Simulation summary

r2SCAN+SOC gives monoclinic Sc10Sb5As3Se2 (space group Pm) a D(E) averaged from about 0.4 eV below to about 0.4 eV above EF of 0.302 states/eV per atom.

PBEsol+DMFT gives a trigonal TlMnAsI6(11-20) slab (space group P312) (7.3 Å film) a largest persistent d-electron local moment in the paramagnet of 4.831 μB and a maximum instantaneous local moment of a d shell of 4.848 μB.

PBEsol gives Pt3S2Se2Te2 (space group Cm) a minimum interatomic distance of 2.372 angstrom.

r2SCAN gives a Ga_Zn center in trigonal Cd3ZnS3Te (space group P3m1) (1 in 4) (remark: doubtful: the moment doesn't fit the electron count, so bands are partly filled on this k-mesh) a total spin moment per cell of 0.778 μB and a maximum local spin moment of 0.206 μB.

r2SCAN+rVV10 predicts that a monoclinic TaNb2W8(110) slab (space group C2/m) (9.3 Å film) has a computed bandgap energy of 0.0 eV.

HSE06 gives a V_B (q = 0) center in orthorhombic Co5B2Si (space group Fmmm) (32-atom cell) (remark: doubtful: the cells may be in different spin or electronic states, so their differences needn't come from the stated change) a D(E) averaged from about 0.4 eV below to about 0.4 eV above EF of 0.183 states/eV per atom, an electron spin polarization in an energy window around EF of 15.84 %, a total spin moment per cell of 28.3 μB and a maximum local spin moment of 1.715 μB.

HSE06 gives a tetragonal MoGeSi(110) slab (space group P4/mmm) (9.2 Å film) (remark: doubtful: it includes the strain energy of another functional's geometry) a γ_surf of 2.2 J/m².

LDA gives a tetragonal AgCd2AlO4(100) slab (space group I-42m) (7.6 Å film) an ionization potential (IP) of 6.8 eV.